* LiNaO6Ta2 (R3): PBE calculated direct band gap 3.371 eV
* GaN2Sc (R-3m): r2SCANh calculated direct band gap 3.892 eV
* MoN2 (molybdenum dinitride) (P63/mmc): GW (G0W0@PBEsol) calculated direct band gap 1.683 eV
* Cs6OCl4 (R-3c), +1.6% uniaxial strain along [11-20]: PBE0@PBE calculated direct band gap 4.437 eV